Calculated properties

With HSE06 on r2SCAN geometries, we obtain for a Zn atom (bonded to 4 O at 1.89 to 2.08 Å) in amorphous InGaZnO4 of low density (4.75 g/cm³) (defect-free, quenched sample 3) (remark: such values missed their lab check; a learned potential made the glass; the sign means little, as η is near 1) a quadrupole coupling C_Q of ⁶⁷Zn of -22.2 MHz.